r2SCAN+rVV10 run on PMe3 adsorbed on α-cristobalite SiO2(101) with 4.9 single silanols per nm², adsorbed without dissociation, 0.61/nm² finished: deformation energy of the surface = 0.15 eV, deformation energy of the adsorbate = 0.03 eV, interaction energy of the deformed adsorbate and surface = -0.87 eV, nonlocal dispersion term of the adsorption energy = -0.23 eV
rev-vdW-DF2 run on reaction Ir(cyclo[CH2CHCHCHCHCH])(MeCp)* → Ir(MeCp)* + cyclo[CH2CHCHCHCHCH]* on Ir(111) (remark: this method puts whole depositions too far uphill) finished: reaction energy (each species adsorbed separately) = -0.78 eV
r2SCAN meta-GGA run on amorphous InGaZnO4 of low density (5.53 g/cm³), In atom (bonded to 6 O; 2.64 Å from the defect) at an O vacancy holding two H (charge +2; as one H on metal and a hydroxyl; the missing O was bonded to 2 In, 1 Ga and 1 Zn; nearest metals Ga at 1.7 Å, Zn at 2.0 Å, In at 2.6 Å, In at 2.9 Å and Ga at 3.1 Å) (remark: such values missed their lab check, which had only other elements; a learned potential made the glass) finished: quadrupole coupling C_Q of ¹¹⁵In = -454 MHz, field-gradient asymmetry η = 0.24
scalar-relativistic PBE0 run on Be–Co pair (neutral atoms, isolated), lowest-lying state found, measured from the free-atom dissociation limit (remark: not checked against measurements) finished: interaction energy (1.4 Å apart) = 1.566 eV, interaction energy (1.5 Å apart) = 0.634 eV, interaction energy (1.6 Å apart) = 0.098 eV
LAK with a full core hole on r2SCAN geometries run on amorphous In-Ga-Zn oxide (In:Ga:Zn = 1:1:2), O atom (of those within 4 Å) whose 1s level changes most at an O vacancy (charge 0) (remark: such values missed their lab check; a learned potential made the glass; some sites may ionize in a larger cell; some sites aren't minima in HSE06; some sites include a lasting rearrangement of the glass) finished: onset of the O K-edge absorption (where the cross-section reaches 0.25 Mb, with 1 eV broadening, calibrated to ZnO's measured peak, mean over 16 sites) = 531.80 eV, onset of the O K-edge absorption (where the cross-section reaches 0.25 Mb, with 1 eV broadening, calibrated to ZnO's measured peak, lowest of 16 sites) = 530.74 eV, onset of the O K-edge absorption (where the cross-section reaches 0.25 Mb, with 1 eV broadening, calibrated to ZnO's measured peak, highest of 16 sites) = 532.60 eV, scatter (1σ) of the onset of the O K-edge absorption (over 16 sites) = 0.48 eV, centroid of the O K-edge absorption (over 528 to 548 eV, with 1 eV broadening, calibrated to ZnO's measured peak, mean over 16 sites) = 538.42 eV, centroid of the O K-edge absorption (over 528 to 548 eV, with 1 eV broadening, calibrated to ZnO's measured peak, lowest of 16 sites) = 538.10 eV
harmonic transition-state theory on RPBE//rev-vdW-DF2 run on surface reaction cyclo[CH(SiH)CHCHCHCH]* → cyclo[CH(Si)CHCHCHCH]* + H* on a C54-TiSi2(111) surface terminated by Si finished: log10 of the forward rate constant in s⁻¹ (200 °C) = 7.9, log10 of the forward rate constant in s⁻¹ (300 °C) = 8.5, log10 of the forward rate constant in s⁻¹ (400 °C) = 8.9, log10 of the backward rate constant in s⁻¹ (300 °C, per site at unit coverages) = 13.1
ωB97M-V/C-PCM//B3LYP-D4 run on reaction in which water breaks the Ge-Cl bond of aqueous Ge(OH)3-Cl, alternative associative route rather than the lowest found, in neat water with 3 additional explicit waters (remark: this method missed its lab check) finished: Gibbs energy barrier at 25 °C (largest rise from the reactants or any minimum reached first) = 27.4 kJ/mol
HSE06 on r2SCAN geometries run on 3C-SiC (F-43m) with Sb on 6.25% of the Si sites (3.0×10²¹ cm⁻³), periodic array of neutral dopants, at the undoped r2SCAN lattice, no spin-orbit coupling (remark: this method missed its lab check) finished: calculated change in the band gap (undoped host with as many electrons in jellium) = -0.108 eV, optical effective mass (undoped host with as many electrons in jellium) = 0.392 m_e, unscreened plasma energy (undoped host with as many electrons in jellium) = 3.26 eV
r2SCAN+rVV10 run on Mn4 cluster adsorbed on monolayer WSe2, energetically preferred flat adsorption geometry finished: shortest Mn-Mn distance within the cluster = 2.63 Å, shortest distance to a surface Se atom = 2.56 Å, net Bader charge on the cluster = 1.51 e, net Hirshfeld spin moment on the cluster = 0.1 μB, adhesion energy against the free cluster frozen in this shape (positive if bound) = 2.07 eV
HSE06 on r2SCAN geometries run on amorphous-phase In2O3, O atom (bonded to 3 In; 2.78 Å from the defect) at interstitial H (charge -1; as H on metal; nearest metals In at 1.8 Å, In at 2.0 Å, In at 3.1 Å, In at 3.4 Å and In at 3.4 Å) (remark: such values missed their lab check; a learned potential made the glass; usually not the lowest form at this charge; includes a lasting rearrangement of the glass) finished: quadrupole coupling C_Q of ¹⁷O = 5.43 MHz
DFT-LDA run on polar orthorhombic (Pca21) Hf0.5Zr0.5O2 with S on 3.12% of the anion sites, unstressed, disorder represented by a single Hf16Zr16O62S2 quasirandom cell (remark: not checked against measurements) finished: calculated band gap (counting any defect levels) = 2.57 eV
rev-vdW-DF2 run on bilayer of WSSe (S-W-Se from the bottom) on WSe2 midway between AbA BaB and AbA CbC stacking, stacking listed bottom to top, anions in uppercase, layers strained to a common in-plane lattice constant (remark: not checked against measurements; sensitive to the choice of valence shells) finished: energy relative to AbA BaB stacking = 23.27 meV per unit cell, interlayer spacing between the facing atomic planes = 3.236 Å
harmonic transition-state theory on r2SCAN+rVV10//rev-vdW-DF2 run on CH2NH(a) → CH2(a) + NH(a) on the platinum (111) surface (remark: the same calculation in rev-vdW-DF2 missed its lab check on barriers) finished: log10 of the forward rate constant in s⁻¹ (200 °C) = -4.9, log10 of the forward rate constant in s⁻¹ (300 °C) = -1.6, log10 of the forward rate constant in s⁻¹ (400 °C) = 0.7, log10 of the backward rate constant in s⁻¹ (300 °C, per site at unit coverages) = -2.7, log10 of the reaction probability per collision from the gas (300 °C) = -3.7
DFT (PBEsol) run on clean Si(111)-2×2 with adatoms, band of the antisymmetric P-H stretch of PH2 bonded to Si (one mode per cell) at the reacting site after the step PH3(g) → PH2* + H* (at an adatom and the nearest rest atom (bare Si and bare Si)), 1.5 nm² cell (remark: not checked against measurements; the product may have lower forms; rough, from few k-points) finished: infrared intensity (per cell, summed over both in-plane directions) = 38 km/mol
r2SCAN + transition-state theory with a kT/h prefactor run on a regular O atom near the interface of amorphous Al2O3 on bixbyite In2O3(001), 1.9 Å into the amorphous Al2O3 from interface 2, total charge +1, reaction: O-H → H on another O, sought towards the channel's middle (remark: one path at one site in one model; not checked against measurements) finished: log10 of the zero-point-corrected reverse rate per second (at 125 °C) = 4.9, log10 of the zero-point-corrected reverse rate per second (at 400 °C) = 8.4
ωB97M-V//ωB97X-D3(BJ) run on gaseous XeF2, name: xenon difluoride finished: F 2p share of the extra electron's orbital in the relaxed anion = 65 %, Xe 5p share of the extra electron's orbital in the relaxed anion = 33 %, root-mean-square radius of the extra electron's orbital in the relaxed anion = 1.6 Å